N on O's site with added H near the interface of amorphous Al2O3 on amorphous InGaZnO4, 0.2 Å into the amorphous InGaZnO4 from interface 1 by HISS (remark: one site in one model; the glass itself may hold the carrier; the passivant doesn't stay bonded at the defect; includes a wider rearrangement of the stack; its depth differs with its charge; the same calculation in HSE06 missed its lab check) → ε(+5/0) − E_VBM, a-InGaZnO4 2.59 eV
C on O's site near the interface of amorphous SiO2 on amorphous InGaZnO4, 1.7 Å into the amorphous InGaZnO4 from interface 1 by TASK (remark: one site in one model; the glass itself may hold the carrier; the same calculation in HSE06 missed its lab check) → ε(-1/-2) − E_VBM, a-InGaZnO4 2.46 eV